Computed values

Calculations on a defect pair of an O monovacancy and F substituting for O in alpha-quartz GeO2 (space group P3_121) (charge 0, spin 1/2, about C1 symmetry, nucleus: O with 2 Ge at 1.73 to 1.79 Å, 1.79 Å from the atom with the most spin) with r2SCAN on HSE06 geometries (remark: this charge is never the stable one; in a test radical the isotropic part was over 25% off the all-electron value) yield an a_iso(¹⁷O) of -62.3 MHz and a ¹⁷O dipolar hyperfine coupling T (A∥ = a_iso + 2T) of -8.96 MHz. With PBEsol on HSE06 geometries, we obtain for Cl on O's site next to Hf on Al's site in α-Al2O3 (space group R-3c) (charge +1, spin 1/2, about C1 symmetry, nucleus: O with 3 Al at 1.83 to 1.95 Å and 1 Hf at 2.08 Å, 2.08 Å from the atom with the most spin) an a_iso(¹⁷O) of -1.48 MHz, a ¹⁷O dipolar hyperfine coupling T (A∥ = a_iso + 2T) of -6.06 MHz, a C_Q(¹⁷O) of -2.40 MHz and an integrated spin magnetization in the atom's Voronoi volume of 0.067 electrons.